Computed values

With DD-PBE0 on HSE06 geometries, we obtain for the silicon–carbon complex (Si_{Al}–C_{O}) in α-Al2O3 (No. 167) (charge +1, spin 1, about C1 symmetry, nucleus: O with 4 Al at 1.85 to 2.03 Å, 2.58 Å from the atom with the most spin) a ¹⁷O Fermi contact term of -18.6 MHz, an anisotropic part b of the ¹⁷O hyperfine interaction (A∥ = a_iso + 2b) of -5.71 MHz, a ¹⁷O quadrupolar coupling constant CQ of 2.58 MHz and an atomic spin population (Voronoi partitioning) of 0.068 electrons.

With HSE, we obtain for Bi on Y's site in cubic Y2O3 (Ia-3) (charge +1, spin 1/2, on the Y site with 6 O at a mean 2.28 Å, about S6 symmetry, nucleus: O with 1 Bi at 2.26 Å and 3 Y at 2.29 to 2.37 Å, 2.26 Å from the atom with the most spin, mean of 6 alike) (remark: this charge is never the stable one) a ¹⁷O Fermi contact term of -40.4 MHz, an anisotropic part b of the ¹⁷O hyperfine interaction (A∥ = a_iso + 2b) of -20.2 MHz, a ¹⁷O quadrupolar coupling constant CQ of -4.25 MHz, an electric field gradient asymmetry parameter of 0.14, an atomic spin population (Voronoi partitioning) of 0.124 electrons and a l = 0 projected spin population in the atom's PAW sphere of 0.005 electrons.

Calculations on the yttrium–carbon complex (Y_{Zr}–C_{O}) in monoclinic ZrO2 (No. 14) (charge 0, spin 1/2, on the O site with 3 Zr at a mean 2.09 Å, about C1 symmetry, nucleus: O with 3 Zr at 2.07 to 2.10 Å, 2.77 Å from the atom with the most spin) with DD-PBE0 on HSE06 geometries yield a ¹⁷O Fermi contact term of -12.5 MHz, an anisotropic part b of the ¹⁷O hyperfine interaction (A∥ = a_iso + 2b) of -4.32 MHz, a ¹⁷O quadrupolar coupling constant CQ of -0.84 MHz and an atomic spin population (Voronoi partitioning) of 0.029 electrons.

With r²SCAN on HSE06 geometries, we obtain for the hydrogen–carbon complex (H_{i}–C_{O}) in ferroelectric orthorhombic HfO2 (charge 0, spin 1/2, on the O site with 3 Hf at a mean 2.10 Å, about C1 symmetry, nucleus: O with 3 Hf at 2.03 to 2.18 Å, 2.78 Å from the atom with the most spin) (remark: this charge is never the stable one; the electron may be partly the host's own; in a test radical the isotropic part was over 25% off the all-electron value) a ¹⁷O Fermi contact term of -13.5 MHz and an anisotropic part b of the ¹⁷O hyperfine interaction (A∥ = a_iso + 2b) of -6.49 MHz.

With PBEsol on HSE06 geometries, we obtain for the sodium–sodium complex (Na_{Mg}–Na_{Mg}) in B1 MgO (charge -1, spin 1/2, about C2v symmetry, nucleus: O with 4 Mg at 2.00 to 2.07 Å and 2 Na at 2.21 Å, 3.37 Å from the atom with the most spin) (remark: HSE06, which gave the structure, may spread the hole too far) a ¹⁷O Fermi contact term of -2.22 MHz, an anisotropic part b of the ¹⁷O hyperfine interaction (A∥ = a_iso + 2b) of -10.4 MHz, a ¹⁷O quadrupolar coupling constant CQ of -0.52 MHz and an atomic spin population (Voronoi partitioning) of 0.070 electrons.

Calculations on the zirconium–germanium complex (Zr_{Si}–Ge_{Si}) in α-quartz SiO2 (No. 154) (charge -1, spin 1/2, about C1 symmetry, nucleus: O with 1 Si at 1.61 Å, 1 Ge at 1.95 Å and 1 Zr at 2.57 Å, 1.95 Å from the atom with the most spin) with PBEsol on HSE06 geometries (remark: a lower, rearranged state exists) yield a ¹⁷O Fermi contact term of -123 MHz, an anisotropic part b of the ¹⁷O hyperfine interaction (A∥ = a_iso + 2b) of -24.0 MHz, a ¹⁷O quadrupolar coupling constant CQ of 3.82 MHz and an atomic spin population (Voronoi partitioning) of 0.160 electrons.

With HSE, we obtain for osmium at the titanium position in tetragonal SrTiO3 (charge -1, spin 1/2, about C4h symmetry, nucleus: O with 1 Ti at 1.85 Å, 1 Os at 2.02 Å and 4 Sr at 2.77 to 2.80 Å, 2.02 Å from the atom with the most spin, mean of 2 alike) (remark: some of the distortion may be the host's own) a ¹⁷O Fermi contact term of -0.68 MHz, an anisotropic part b of the ¹⁷O hyperfine interaction (A∥ = a_iso + 2b) of 0.91 MHz, a ¹⁷O quadrupolar coupling constant CQ of -2.91 MHz, an electric field gradient asymmetry parameter of 0.00, an atomic spin population (Voronoi partitioning) of 0.008 electrons and a site-projected net spin of p character (PAW sphere) of 0.006 electrons.

Calculations on Mn on Hf's site in HfSiO4 (I41/amd) (charge +1, spin 2, about Cs symmetry, nucleus: O with 1 Si at 1.64 Å, 1 Mn at 1.89 Å and 1 Hf at 2.19 Å, 1.89 Å from the atom with the most spin, mean of 2 alike) with r²SCAN on HSE06 geometries (remark: the ground state is unsure; in a test radical the isotropic part was over 25% off the all-electron value) yield a ¹⁷O Fermi contact term of 0.23 MHz and an anisotropic part b of the ¹⁷O hyperfine interaction (A∥ = a_iso + 2b) of 2.80 MHz.

Calculations on the vacancy–scandium complex (V_{O}–Sc_{Hf}) in ordered Hf0.5Zr0.5O2 (No. 7) (polar orthorhombic phase, Hf and Zr in alternate (001) planes, charge 0, spin 1/2, on the O site with 2 Hf and 1 Zr at a mean 2.11 Å, about C1 symmetry, nucleus: O with 2 Hf at 2.02 to 2.20 Å and 1 Zr at 2.15 Å, 4.06 Å from the atom with the most spin) with PBEsol on HSE06 geometries yield a ¹⁷O Fermi contact term of -6.26 MHz, an anisotropic part b of the ¹⁷O hyperfine interaction (A∥ = a_iso + 2b) of -1.65 MHz, a ¹⁷O quadrupolar coupling constant CQ of 1.45 MHz and an atomic spin population (Voronoi partitioning) of 0.035 electrons.

With HSE, we obtain for the titanium–lithium complex (Ti_{Ga}–Li_{Ga}) in monoclinic Ga2O3 (charge +2, spin 3/2, on the Ga site with 4 O at a mean 1.84 Å and the Ga site with 6 O at a mean 2.00 Å, about Cs symmetry, nucleus: O with 1 Li at 1.89 Å and 2 Ga at 1.89 to 2.01 Å, 2.99 Å from the atom with the most spin, mean of 2 alike) (remark: the ground state is unsure) a ¹⁷O Fermi contact term of -20.3 MHz, an anisotropic part b of the ¹⁷O hyperfine interaction (A∥ = a_iso + 2b) of -41.5 MHz, a ¹⁷O quadrupolar coupling constant CQ of -12.2 MHz, an electric field gradient asymmetry parameter of 0.52, an atomic spin population (Voronoi partitioning) of 0.815 electrons and a l = 0 projected spin population in the atom's PAW sphere of 0.013 electrons.

Calculations on N on O's site next to N on O's site in bixbyite In2O3 (Ia-3) (charge +2, spin 1, about C2 symmetry, nucleus: O with 4 In at 2.16 to 2.23 Å, 2.83 Å from the atom with the most spin, mean of 2 alike) with HSE yield a ¹⁷O Fermi contact term of -6.44 MHz, an anisotropic part b of the ¹⁷O hyperfine interaction (A∥ = a_iso + 2b) of -1.51 MHz, a ¹⁷O quadrupolar coupling constant CQ of 1.09 MHz, an electric field gradient asymmetry parameter of 0.81, an atomic spin population (Voronoi partitioning) of 0.026 electrons and a l = 0 projected spin population in the atom's PAW sphere of 0.002 electrons.

Calculations on platinum at the germanium position in rutile GeO2 (No. 136) (charge +1, spin 1/2, about D2h symmetry, nucleus: O with 2 Ge at 1.88 to 1.93 Å and 1 Pt at 1.95 Å, 1.95 Å from the atom with the most spin, mean of 4 alike) with r²SCAN on HSE06 geometries (remark: in a test radical the isotropic part was over 25% off the all-electron value) yield a ¹⁷O Fermi contact term of -7.81 MHz and an anisotropic part b of the ¹⁷O hyperfine interaction (A∥ = a_iso + 2b) of -10.6 MHz.